{"compound": "NiSi2", "space_group": "Fm-3m", "system": "H trapped at a vacancy of Si, H next to 1 Ni and 1 Si", "method": "DFT-r2SCAN", "net Bader charge of hydrogen [e]": -0.38, "V_Bader(H) [Å^3]": 5.4}
{"compound": "carbon (C)", "space_group": "Fd-3m", "system": "brittle cleavage on a (111) plane containing an interstitial hydrogen layer, H sheet density 36.48 nm⁻² (2 per primitive in-plane cell), no net charge, cleaved between atomic layers 1.54 Å apart, then relaxed with H on the surface", "method": "DFT-r2SCAN", "H QTAIM charge (lower of 2 unique values) [e]": -0.04, "higher of the 2 distinct H Bader charges [e]": -0.03, "minimum H-C distance [Å]": 1.104, "signed perpendicular distance Δz of H above the outermost atom of the host [Å]": 1.10}
{"compound": "interstitial hydrogen in amorphous indium aluminum zinc oxide (In:Al:Zn = 3:1:2)", "system": "q = 0, H–Zn = 1.75 Å, nearest O at 2.51 Å from H", "method": "DFT-r2SCAN", "remark": "a learned potential made the glass", "q_Bader(H) [e]": -0.16}